DFT results

According to r²SCAN+rVV10, GaSbTe2 (R-3m, No. 166) has a shear modulus of 33 GPa and a Young's modulus of 78 GPa.

According to DFT (r2SCAN), the (001) surface of Sc2S3 (Fddd) has a surface energy of 0.6 J/m².

At the DFT (r2SCAN) level, YInO3 (yttrium indium oxide) (P63cm, No. 185) shows an energy of formation of -2.9 eV per atom.

At the DFT (r2SCAN) level, the (101) surface of B2Nb3 (P4/mbm, No. 127) shows a surface energy of 3.3 J/m².

According to r²SCAN+rVV10, GaLa6Si2 (Immm, No. 71) has a volume of 30 Å³ per atom.

At the derived from HSE06, and from the study of self-trapping (r²SCAN, with the carrier's self-interaction removed), with any spin-orbit correction level, BiNbO4 (Pnna) shows a theoretical band gap, with any spin-orbit shift, less the depth of the self-trapped hole's level of 2.73 eV.

According to the study of a defect (r²SCAN, against HSE06's band edges), interstitial H in antifluorite dimagnesium carbide has a defect's formation energy in mid-gap, under the growth that favours it of 0.69 eV.

At the DFT (r2SCAN) level, C7Ti8 (Fm-3m, No. 225) shows a volume of 11 Å³ per atom.

At the DFT (r2SCAN) level, a neutral vacant Ca site in CaPd2Si2 (I4/mmm, No. 139) shows a change of the net moment by a vacancy of 0.00 μB.

At the r²SCAN+rVV10 level, the (111) surface of cubic yttrium oxide (Ia-3, No. 206) shows an ionization potential of 5.7 eV.

At the G0W0 with spin-orbit coupling level, As15O24Y (Pm, No. 6) shows a theoretical band gap of 4.5 eV.

At the DFT (r2SCAN) level, Ca3AlN3 (P63/m) shows a net moment of 0.0 μB per atom.

According to r²SCAN+rVV10, Al2Te6Zn3 (P1, No. 1) has a net moment of 0.0 μB per atom.

At the the study of a defect (r²SCAN, against HSE06's band edges) level, Ga vacancy in Ga7AlP8 (F-43m) shows a defect's formation energy in mid-gap, under the growth that favours it of 3.03 eV.

According to r²SCAN, against HSE06's band edges, Ge incorporated on the P sublattice in ordered In0.5Al0.5P (P-4m2, No. 115) has a defect's donor level, below the conduction-band bottom of 2.00 eV, a defect's acceptor level, above the valence-band top of 0.73 eV, a defect's deepest level, from the nearer band edge of 0.73 eV, a peak of the defect's emission of 1.29 eV and a defect's classical barrier to capture of 1.65 eV.

According to DFT (r2SCAN), Ba7O48SnW16 (Cm, No. 8) has a bulk modulus of 93 GPa.

At the G0W0 from r²SCAN (with r²SCAN's spin-orbit coupling added) level, InSe3Y (Cmc21, No. 36) shows a theoretical least direct gap by G0W0 with spin-orbit coupling of 2.54 eV and a theoretical excess of the least direct gap over the band gap by G0W0 with spin-orbit coupling of 0.00 eV.

According to r²SCAN+rVV10, HfAsTe (Immm) has a theoretical band gap of 0.0 eV.

At the DFT (r2SCAN) level, LuInO3 (Ibca) shows an electronic permittivity by r2SCAN of 4.05.

According to DFT (r2SCAN), the (301) surface of Ni4Pt5 (I4/mmm, No. 139) has an adsorption energy of whole H2O in r2SCAN of -0.69 eV.

According to DD-RSH-CAM, as a correction to r²SCAN+rVV10, the (010) surface of InO(OH) (Pmn21) (remark: about 1.2 eV more on a face of like energy) has an ionisation energy by DD-RSH-CAM of 7.20 eV and an electron affinity by DD-RSH-CAM of 2.16 eV.

At the r²SCAN+U level, CrFeO8P2 (P21/m, No. 11) shows an energy of formation of -2.3 eV per atom.

According to DFT (r2SCAN), F48Pb7Rb24Sn (P1, No. 1) (spin polarisation off) has a density of 4.61 g/cm³ and a cohesive energy of 3.79 eV/atom.

According to r²SCAN+rVV10, La2Mg7 (R-3m, No. 166) has a net moment of 0.0 μB per atom.